HSE06 on r²SCAN geometries predicts that an O atom (bonded to 4 In; 3.00 Å from the defect) at an O vacancy holding two H (charge 0; as two H on metals; the missing O was bonded to 3 In; nearest metals In at 1.7 Å, In at 2.3 Å, In at 2.3 Å, In at 3.1 Å and In at 3.6 Å) in In-Ga-Zn oxide (amorphous, 10:1:1 metal atomic ratio) (remark: such values missed their lab check; a learned potential made the glass; the sign means little, as η is near 1) has a ¹⁷O C_Q of -1.38 MHz.
LAK on r²SCAN geometries predicts that an O atom (bonded to 4 In; 3.73 Å from the defect) at an O vacancy holding one H (charge +1; as H on metal; the missing O was bonded to 2 In, 1 Ga and 1 Zn; nearest metals In at 2.0 Å, In at 2.2 Å, Zn at 2.5 Å, Ga at 2.8 Å and Zn at 3.6 Å) in amorphous In-Ga-Zn oxide (In:Ga:Zn = 5:1:3) (remark: such values missed their lab check; a learned potential made the glass; the structure isn't a minimum in HSE06; the sign means little, as η is near 1) has a ¹⁷O C_Q of -2.22 MHz.
HSE06 on r²SCAN geometries gives an O atom (bonded to 2 In, 1 Ga and 1 Zn; 3.46 Å from the defect) at an O vacancy holding one H (charge +1; as H on metal; the missing O was bonded to 2 In and 2 Zn; nearest metals Zn at 2.0 Å, In at 2.2 Å, In at 2.2 Å, Zn at 2.5 Å and Zn at 3.5 Å) in amorphous In-Ga-Zn oxide (In:Ga:Zn = 2:1:1) (remark: such values missed their lab check; a learned potential made the glass) a ¹⁷O C_Q of -3.61 MHz.
LAK on r²SCAN geometries predicts that an O atom (bonded to 3 Ga; 2.89 Å from the defect) (the higher in coupling of 2 such) at an O vacancy (charge 0; the missing O was bonded to 4 Ga; nearest metals Ga at 1.4 Å, Ga at 2.0 Å, Ga at 2.1 Å, Ga at 2.2 Å and Ga at 3.4 Å) in amorphous Ga2O3 (remark: such values missed their lab check; a learned potential made the glass) has a ¹⁷O C_Q of 5.37 MHz.